Calculated properties

- MnPrSn₂Ti in #119: PBEsol+SOC (remark: doubtful) magnetic moment 0.80 μB per atom
- Mn₃Si₄ in #139, in the ferromagnetic phase: WC magnetic moment 0.00 μB per atom
- MnMoTa in #74: MVS magnetic moment 0.72 μB per atom
- Pt6Ni5Si in Cmmm: DFT (PBEsol) magnetic moment 0.32 μB per atom
- Co4Pt5Ni in P4/mmm, at 1.5 GPa: BEEF-vdW magnetic moment 1.02 μB per atom
- I₃Mn in #193, +−+− spin arrangement: hybrid DFT (HSE06) magnetic moment 0.00 μB per atom
- Cu₄MoTi₅ in #123: DFT (PBEsol) magnetic moment 0.23 μB per atom
- Co₇CuTa₃Ti in #156: mBEEF magnetic moment 0.63 μB per atom
- Al₂C₅CrMo₂ in #160: LAK magnetic moment 0.12 μB per atom
- AgEuFTe in #129, +3% uniaxial strain parallel to [110]: r2SCANh magnetic moment 1.75 μB per atom
- Se₂V in #164, in the ferromagnetic phase: vdW-DF-C09 (remark: doubtful) magnetic moment 0.19 μB per atom
- ClEuF in #129, +1% uniaxial strain parallel to [001]: TASK magnetic moment 2.33 μB per atom